Simulation summary

HSE06 run on Rb₂FeF₅ (P4/mmm, #123) (remark: doubtful: two programs disagree under PBEsol) finished: calculated band gap = 4.79 eV